Computed values

La$_{7}$Ti$_{8}$Sb$_{8}$O$_{48}$B (P3) by r2SCAN => total magnetic moment per atom 0.00 μ_B/atom
manganese gallium oxide Mn$_{2}$GaO$_{6}$ (Pnma) by r2SCAN => total magnetic moment per atom 0.56 μ_B/atom
Mg24Zn4CrV3O32 (I4/mmm) by r2SCAN+U (remark: the magnetic order is undecided) => total magnetic moment per atom 0.02 μ_B/atom
Al$_{8}$C$_{3}$N$_{4}$ (Cm) by r2SCAN => total magnetic moment per atom 0.00 μ_B/atom
Zr$_{3}$BiCa$_{23}$RbO$_{32}$ (Amm2) by r2SCAN0 => total magnetic moment per atom 0.00 μ_B/atom
Sn$_{4}$Cu$_{3}$NiLuYb$_{3}$ (Pmc2$_{1}$) by r2SCAN (remark: the magnetic order is undecided) => total magnetic moment per atom 0.00 μ_B/atom
chromium aluminum carbide CrAl$_{2}$C$_{2}$ (C2) by r2SCAN => total magnetic moment per atom 0.00 μ_B/atom
Hf$_{3}$Si$_{3}$As$_{2}$Te (C2/m) by r2SCAN => total magnetic moment per atom 0.00 μ_B/atom